Computed values

orthorhombic MgHg2Hf3Ti3Ag3 (Cmm2), uniaxial strain ∥ [010]: -0.5%; r2SCAN meta-GGA; density of states within about 0.4 eV of the Fermi level: 0.571 states/eV per atom; energy relative to the unstrained cell: 0.121 meV/atom; uniaxial stress, positive in tension: -0.340 GPa
tetragonal Fe3Co3Pt2Ni2 (P4mm); EAM (force field) (remark: doubtful: it relaxed to a cell whose proportions differ from the given one's by over 8%); lowest optical phonon at the zone centre (negative if imaginary): 65.77 cm⁻¹
monoclinic La4Rh4InGa (C2/m); DFT (PBEsol); volume: 22 Å³ per atom
cubic CaMnAu2 (Fm-3m); r²SCAN+SOC; density of states within about 0.2 eV of the Fermi level: 0.442 states/eV per atom; largest spin moment on one atom: 4.304 μB; largest orbital moment on one atom, in size: 0.023 μB
CoCuO4 (I41md), at 4 GPa; r2SCAN meta-GGA; magnetic moment: 0.3 μB per atom
monoclinic Rh3ReAs4 (Pm), ε_biax = +2% in the (001) plane; r2SCAN meta-GGA; lattice constant a: 5.798 Å; lattice constant b: 3.598 Å; lattice constant c: 6.118 Å; density: 10.34 g/cm³; mean distance to the nearest neighbour: 2.458 Å; shortest distance from Rh to its first shell of neighbours: 2.458 Å
hexagonal MgCdCu3Sn (P63mc); r²SCAN+rVV10; density of states within about 0.4 eV of the Fermi level: 0.214 states/eV per atom
rhombohedral Lu2SiSe (R-3m); SCAN (remark: doubtful: it includes the strain energy of another functional's geometry); formation energy: -1.3 eV per atom
tetragonal Al4SnSb2Se (I-42m), lattice parameters set to Ga4SnSb2Se values; SCAN+rVV10; hole mass (harmonic mean over directions): 0.276 m_e
tetragonal LaAuGa2Al4 (P4/mmm); r2SCAN meta-GGA; density of states within about 0.2 eV of the Fermi level: 0.222 states/eV per atom; shear modulus (Hill average): 45.93 GPa; Young's modulus (Hill average): 117.8 GPa; elastic constant C11: 129.0 GPa; elastic constant C12: 64.14 GPa; elastic constant C13: 70.14 GPa
V8Au (I4/mmm); DFT-LDA; computed band gap: 0.0 eV
MnCuCoAl (F-43m); OFR2; formation energy: -0.2 eV per atom
trigonal Fe2Co (P-3m1), under biaxial strain of +2.4% in the (0001) plane, other dimensions fixed; DFT (PBEsol); density of states within about 0.2 eV of the Fermi level: 0.651 states/eV per atom; mean Fermi velocity: 4.149 10⁵ m/s; spin polarisation near the Fermi level: -49.48 %; largest spin moment on one atom: 2.562 μB; magnetocrystalline anisotropy (positive for an easy axis): 0.054 meV/atom; magnetocrystalline anisotropy per volume (positive for an easy axis): 0.748 MJ/m³
cubic TiAgF6 (Fm-3m), lattice parameters set to HfAgF6 values; rSCAN; density of states within about 0.2 eV of the Fermi level: 0.714 states/eV per atom
La2NiCuGe2 (P-6m2); DFT (PBEsol); volume: 21 Å³ per atom
rhombohedral CdHg3Zn3Te7 (R3m); SG4; computed band gap: 0.0 eV